Calculated properties

Within r2SCAN, Co incorporated on the Cu sublattice in AuCu3 (No. 194) (on 1 of 18 sublattice sites) is found to have a degree of spin polarisation around E_F of -6.81 % and a max. atomic spin moment m_s of 1.943 μ_B.
Within WC, KLaFe2O6 (No. 123) (remark: doubtful) is found to have a degree of spin polarisation around E_F of -30.57 %.
Within r²SCAN+rVV10, the (100) surface of FePt3Ga (No. 15) (6.5-Å-thick slab) (remark: doubtful) is found to have a degree of spin polarisation around E_F of -11.97 %.
The (101) surface of NdFe2Si2 (No. 139) (3.7-Å-thick slab) was studied in PBEsol (remark: doubtful), where its degree of spin polarisation around E_F equals 44.39 %.
Within r2SCAN, a (001)-oriented film of MnNi2 (parent-cubic {100} orientation, thickness of about 11 Å, with replacement of the outermost manganese by cobalt) is found to have a degree of spin polarisation around E_F of -68.46 % and a max. atomic spin moment m_s of 3.641 μ_B.
Within r²SCAN+rVV10, the (110) surface of MnPd2Sn (No. 225) (8.9-Å-thick slab) (remark: doubtful) is found to have a degree of spin polarisation around E_F of -14.93 %.
Vanadium incorporated on the Hf sublattice in ScHf2N3 (No. 164) (on 1 of 8 sublattice sites) was studied in r2SCAN, where its degree of spin polarisation around E_F equals -1.32 %.
Within HSE06, Mn substituting for Ag in SrAgO2 (P4/mmm) (1 in 8) is found to have a degree of spin polarisation around E_F of -2.52 %, a total spin moment per cell of 3.63 μ_B and a max. atomic spin moment m_s of 3.355 μ_B.
A (101)-oriented film of Zr2TiZn3 (parent-cubic {310} orientation, thickness of about 12 Å, with replacement of the outermost zinc by cadmium) was studied in PBEsol, where its degree of spin polarisation around E_F equals -12.15 % and its max. atomic spin moment m_s equals 0.438 μ_B.
Within PBEsol, the (0001) surface of Fe4Co3 (No. 166) (5.7-Å-thick slab) (remark: doubtful) is found to have a degree of spin polarisation around E_F of -35.41 %.
Within PBEsol, Pb incorporated on the Ga sublattice (next to 6 Ga and 6 V) in V3MnGa2C2 (No. 156) (dopant: Pb, 25%) is found to have a degree of spin polarisation around E_F of 5.34 %.
The (100) surface of Fe4Pt2Pd3 (C2/m) (16.0 Å film) was studied in r2SCAN (remark: doubtful), where its degree of spin polarisation around E_F equals -72.60 %.